First-principles data

With GGA-PBEsol, we obtain for a (2 3 1) slab of PaSn₄ (I4/m) a surface energy per unit area of 0.91 J/m2.

Calculations on a (123̄0) slab of WTe (P6₃/m) with r2SCAN+rVV10 yield a surface energy per unit area of 0.19 J/m2.

Calculations on a (1 0 1) slab of Be₂GeO₄ (I4̄2d) with r²SCAN yield a surface energy per unit area of 1.27 J/m2.

Calculations on a (1 0 1) slab of Fe₃Ni (P4/mmm) with r²SCAN yield a surface energy per unit area of 2.40 J/m2.

With r²SCAN, we obtain for a (1 1 0) slab of CuBe₂BS₄ (P4̄2m) a surface energy per unit area of 0.45 J/m2.

With r²SCAN, we obtain for the (10-13) surface of Zr2TaB6 (P6/mmm) a surface energy per unit area of 2.50 J/m2.

With r²SCAN, we obtain for a (202̄1) slab of ReB₃ (P6̄m2) a surface energy per unit area of 2.99 J/m2.

Calculations on a (0001) slab of VRe₄N₃ (P6̄m2) with r²SCAN yield a surface energy per unit area of 1.28 J/m2.

Calculations on a (1 1 1) slab of half-Heusler TiCoSb (F4̄3m) (non-spin-polarized) with r²SCAN (remark: may be polar) yield a surface energy per unit area of 1.97 J/m2.

With r²SCAN, we obtain for a (0 0 1) slab of Hf₂N₂Te (Immm) (remark: may be polar) a surface energy per unit area of 1.45 J/m2.

With r²SCAN, we obtain for a (1 0 1̄) slab of NaAlSi₆O(CN₂)₄N₆ (P2₁) a surface energy per unit area of 1.23 J/m2.

With r2SCAN+rVV10, we obtain for a (1 3 0) slab of Li₃SnGe₂ (Cmmm) a surface energy per unit area of 0.77 J/m2.

Calculations on a (1 1 0) slab of MgIn₆As₄Se₄ (F4̄3m) with r2SCAN+rVV10 (remark: may be polar) yield a surface energy per unit area of 0.67 J/m2.

With r2SCAN+rVV10, we obtain for a (1 0 0) slab of SiO(SO₃) (Pna2₁) (remark: perhaps lowered by a distortion) a surface energy per unit area of 0.79 J/m2.

Calculations on the (111) surface of columbite-type NiV2O6 (Pbcn) with r2SCAN+U yield a surface energy per unit area of 0.81 J/m2.

With r²SCAN, we obtain for a (1 1 0) slab of ordered Ta₀.₅Nb₀.₅Ni₃ (P4/mmm) (non-spin-polarized) a surface energy per unit area of 2.86 J/m2.

With r²SCAN, we obtain for a (2 0 1) slab of NaSr₂Y₂AsS₄ (C2/m) a surface energy per unit area of 0.61 J/m2.

With r²SCAN, we obtain for the (041) surface of Mg2PbN (Cmcm) (remark: perhaps lowered by a distortion) a surface energy per unit area of 0.64 J/m2.

With r²SCAN, we obtain for a (0 0 1) slab of Zr₆Ta₂O₁₇ (Ima2) a surface energy per unit area of 1.62 J/m2.

Calculations on the (02-21) surface of Zr3TiSn4O12 (R3m) with r²SCAN (remark: may be polar) yield a surface energy per unit area of 0.82 J/m2.

With r²SCAN, we obtain for a (213̄1) slab of HfNb₃O₆ (R3̄) a surface energy per unit area of 1.31 J/m2.

With r²SCAN, we obtain for a (1 0 1) slab of Ir₂B (P4₂/mnm) (remark: perhaps lowered by a distortion) a surface energy per unit area of 1.46 J/m2.

With r²SCAN, we obtain for the (105) surface of Ni2Cu3Zn4Ga (P4/mmm) (no spin) a surface energy per unit area of 1.40 J/m2.

Calculations on the (02-21) surface of TiTaReOs (R-3m) with r²SCAN yield a surface energy per unit area of 3.59 J/m2.

With r²SCAN, we obtain for a (1 0 0) slab of MgTa₂S₄ (Pnnm) a surface energy per unit area of 0.80 J/m2.

Calculations on the (11-1) surface of ErBiO4 (P2/c) with r²SCAN yield a surface energy per unit area of 0.94 J/m2.

With r²SCAN, we obtain for a (202̄5) slab of Co₃Ni₄CuSi₁₆ (R3̄m) (non-spin-polarized) a surface energy per unit area of 1.49 J/m2.

With r²SCAN, we obtain for a (112̄2) slab of NbN (P6̄2m) a surface energy per unit area of 2.54 J/m2.

With r²SCAN, we obtain for a (011̄1) slab of Mo₂CH (P3̄m1) a surface energy per unit area of 0.68 J/m2.

Calculations on a (1 1 1) slab of cubic Ca₃N₂ with r²SCAN yield a surface energy per unit area of 0.78 J/m2.

Calculations on a (1 1 4) slab of TaW₂B (I4₁/amd) with r²SCAN yield a surface energy per unit area of 3.56 J/m2.

With r²SCAN, we obtain for a (1 0 3) slab of KZn₂Sb₂ (I4/mmm) a surface energy per unit area of 0.34 J/m2.